We ran r²SCAN+rVV10 on the band of the Zr-O stretch of OH bonded to Zr (mixed with the bend of OH bonded to Zr; 2 modes per cell) at the reacting site before the step Zr-O-H* + HfCl4 → Zr-O-HfCl3* + HCl (earlier: ZrCl4 binds at O-H and loses Cl as HCl, then H2O replaces the grafted group's Cl with OH, releasing HCl (three times)) on α-cristobalite SiO2(101) with 4.9 single silanols per nm² (1.6 nm² cell) (remark: such values missed their lab check in r2SCAN+rVV10; less sure, as it couples to atoms that were held) and found that its minimum harmonic wavenumber among the band's modes is 530 cm⁻¹, its maximum harmonic wavenumber among the band's modes is 550 cm⁻¹, its harmonic frequency ω seen with the IR field perpendicular to the surface plane is 530 cm⁻¹ and its harmonic frequency ω as probed by a surface-parallel IR field is 548 cm⁻¹.
We ran PBEsol on the band of the Ga-N stretch of NH2 bonded to Ga (mixed with the torsion of NH2 bonded to Ga; 11 modes per cell) on GaN(0001), with NH2 on three in four of the top Ga atoms and NH3 on the rest (1.0 nm² cell) (remark: the slab has an unscreened polarization field) and found that its intensity-weighted harmonic frequency ΣI_iω_i/ΣI_i is 532 cm⁻¹.
We ran r2SCAN on an O atom (neighbours Zn at 1.92 Å (which has 3 O), In at 2.07 Å (6 O), In at 2.14 Å (4 O); 2.65 Å from the defect) at an O vacancy with one H 2.2 Å away (charge -1; as H on metal; the missing O was bonded to 2 In and 1 Ga; the metals nearest to the vacant site are In at 1.4 Å, In at 1.9 Å, Ga at 2.9 Å, Zn at 3.0 Å and Ga at 3.1 Å) in amorphous InGaZnO4 with a low mass density of 5.53 g cm⁻³ (remark: not checked against measurements; a learned potential made the glass; it may ionize in a larger cell; metals trap two of the electrons, and in HSE06 such forms are almost never as stable as charge +1; without the cell's charged background, about 0.2 eV higher per unit of positive charge; with the core hole its sign may differ) and found that its initial-state chemical shift of the O 1s binding energy from its mean in the defect-free film is -0.66 eV and its O 1s binding energy shift in the initial-state approximation, relative to the same atom without the defect is -0.67 eV.
We ran r2SCAN on the hydrogen interstitial paired with a magnesium-on-silicon substitution in β-Si3N4 (P6_3/m) (spin magnetic moments of 1 and 0 μB in charge states 0 and -1, respectively, metastable in charge state -1) (remark: such values missed their lab check) and found that its effective harmonic phonon energy of the q = 0 potential energy curve in the 0/-1 configuration coordinate diagram is 57 meV, its E(q = -1, Req of q = 0) − E(q = -1, Req of q = -1) is 0.72 eV, its SHR in charge state -1, from the geometry of charge state 0 is 8.4, its effective harmonic phonon energy of the q = -1 potential energy curve in the 0/-1 configuration coordinate diagram is 75 meV and its photoluminescence linewidth at 0 K for recombination of a conduction-band electron with the defect in charge state 0 is 0.63 eV.
We ran r²SCAN with a full core hole on an O atom (neighbours Zn at 1.90 Å (which has 2 O), Zn at 1.96 Å (4 O), Zn at 2.03 Å (5 O), Zn at 2.08 Å (4 O); 2.83 Å from the defect) at an O vacancy (charge 0; the missing O was bonded to 1 In and 2 Zn; nearest metals Zn at 1.2 Å, In at 1.8 Å, Zn at 2.5 Å, Zn at 3.3 Å and Zn at 3.3 Å) in amorphous multicomponent oxide with In, Ga and Zn cations in a mole ratio of 2:1:3 (broadening width 1 eV, energies corrected to reproduce the experimental peak in ZnO) (remark: not checked against measurements; a learned potential made the glass) and found that its O K-edge absorption cross section at the 1st of 2 peaks is 1.04 Mb and its σ_peak (O K-edge, 2nd of 2 peaks) is 1.12 Mb.
When gaseous Y(NEtMe)2(OH)⁺ (doublet, rearranged, cation of: bis(ethylmethylamido)(hydroxo)yttrium) is calculated with ωB97X-D3(BJ), the Y-N distance (min.) is 2.091 Å and the d(Y–O) is 1.988 Å.
We ran r²SCAN ΔSCF on r²SCAN+rVV10 geometries on a surface Ta atom (bonded to H and 10 Ta, and to C and Pt of the adsorbate; 0.2 Å above the adsorbate-free surface's top heavy atom) beside reacted Pt(MeCp)Me3 (split into C8H13Pt (on Ta) and CH3 (on Ta)) on bare Ta(110) (coverage 0.81 per nm²) (remark: its lab check passed, but had no case like this; other products may be lower) and found that its EB(Ta 4f7/2) (EF = 0, calibrated to one experimental line) is 22.29 eV, its Ta 4f7/2 chemical shift referenced to the substrate's own Ta 4f7/2 line is 0.72 eV, its Ta 4f7/2 CLS in the initial-state approximation, relative to the substrate peak is 0.87 eV and its ΔBE_final(Ta 4f7/2) vs. substrate peak is -0.15 eV.
When an oxygen vacancy paired with a nitrogen-on-oxygen substitution in argutite (GeO2) (charge 0, spin 1/2, about C2v symmetry, nucleus: Ge with 1 N at 1.80 Å and 4 O at 1.82 to 1.93 Å, 3.65 Å from the atom with the most spin, mean of 2 alike) is calculated with r²SCAN on HSE06 geometries (remark: this charge is never the stable one; the isotropic part lacks core polarization), the ⁷³Ge Fermi contact hyperfine interaction is -71.2 MHz and the ⁷³Ge anisotropic hf coupling A_aniso (A∥ = A_iso + 2A_aniso) is -3.88 MHz.
We ran r2SCAN on a Ge dangling bond (backed by two Si and one Ge) near the interface of SiO2 on relaxed Si0.5Ge0.5(001) (0.5 Å into the Si0.5Ge0.5 from interface 2, total charge +1, reaction: Ge-H + H in a bond of the channel → bare Ge + H2) (remark: one path at one site in one model; the reactants have a lower arrangement; the same calculation in HSE06 missed its lab check) and found that its forward energy barrier is 0.92 eV and its total-energy change from initial to final state is 0.05 eV.
We ran RPBE//rev-vdW-DF2 on SiBr2 on a tetragonal MoSi2(110) surface terminated by both Mo and Si atoms (remark: the same calculation in rev-vdW-DF2 missed its lab check on binding energies; some starts fell apart, so it may be short-lived) and found that its harmonic Gibbs free energy of adsorption at 10 Pa and 200 °C is -0.62 eV, its harmonic Gibbs free energy of adsorption at 10 Pa and 300 °C is -0.36 eV and its harmonic Gibbs free energy of adsorption at 10 Pa and 400 °C is -0.10 eV.
When SiH2I2 at the clean hexagonal La2O3(0001) surface (coverage 0.83 per nm², reacted: split into SiH2I (on La and O) and I (on La), 1 I-Si bond opened) is calculated with ωB97M-V//r²SCAN+rVV10 (remark: not checked against measurements; other products may be lower), the energy of reactive adsorption from the gas phase, negative for exothermic adsorption is -2.87 eV.
When Mn on Y's site in cubic Y2O3 (Ia-3) (on the Y site with 6 O neighbours at a mean 2.28 Å, net spin 4 μB at charge +2 and 3 μB at charge +1) is calculated with HSE06 (remark: the same atoms are lower as another defect; the host itself traps this carrier about as well), the E(2+/+) - E_VBM is 0.22 eV and the E_CBM - E(2+/+) is 5.44 eV.